DFT results

We ran DFT-r2SCAN on NaFeAlH6 [P312, #149] and found that its calculated band gap is 1.71 eV.
When BaTi3Ga5 [Cm, #8] is calculated with DFT-r2SCAN, the density is 5.76 g/cm³, the energy above competing phases is 57 meV/atom and the cohesive energy is 3.85 eV/atom.